{"formula": "Ti substituting for Ru in amorphous Ru70Ta30", "case": "avg. over sites", "xc": "r2SCAN", "remark": "not checked against measurements; a learned potential made the glass; only 2 sites gave a value; sites were chosen for an easy hop of the host's atom", "binding energy to a neighbouring Ru vacancy (positive if they attract) [eV]": 0.25, "barrier to hop into a neighbouring Ru vacancy [eV]": 0.26}
{"formula": "Re substituting for Ru in amorphous Ru50Ta50", "case": "avg. over sites", "xc": "r2SCAN", "remark": "not checked against measurements; a learned potential made the glass; only 2 sites gave a value; sites were chosen for an easy hop of the host's atom", "binding energy to a neighbouring Ru vacancy (positive if they attract) [eV]": -0.20, "barrier to hop into a neighbouring Ru vacancy [eV]": 0.70}
{"formula": "Al on Ru's site in amorphous Ru50Ti50", "case": "mean over sites", "xc": "PBEsol on r2SCAN geometries", "remark": "not checked against measurements; a learned potential made the glass; sites were chosen for an easy hop of the host's atom", "binding energy to a neighbouring Ru vacancy (positive if they attract) [eV]": -0.18, "barrier to hop into a neighbouring Ru vacancy [eV]": 0.35}